First-principles data

BaDyCo4O7 in Cmc21, #36 by r2SCAN+U -> hole mass (along a) 2.1 m_e, hole mass (along c) 4.9 m_e